Calculated properties

## OH-terminated amorphous SiO$_2$ (4.1 OH nm⁻²), Hf atom (in C3H9HfNO; bonded to O and N, and to 2 O of the surface) of the adsorbed product of the step (O)2Hf(NEtMe)2* + H2O → (O)2Hf(NEtMe)(OH)* + HNEtMe (earlier: Hf(NEtMe)4 binds at O-H and loses NEtMe as HNEtMe, then the grafted group loses NEtMe as HNEtMe to another O-H), adsorbed at a surface density of 0.69 × 10¹⁴ per cm²
r²SCAN+rVV10 results
remark: one small patch, and a learned potential made the glass; the surface is metastable, as it has a lower form; the product may have lower forms
hafnium–oxygen bond length: 1.92 angstrom
hafnium–nitrogen bond length: 2.00 angstrom
closest Hf–O contact distance to the surface: 1.98 angstrom
longest Hf–O(surf) bond length: 2.00 angstrom
height along the surface normal, measured from the adsorbate-free slab's topmost heavy atom: 0.1 angstrom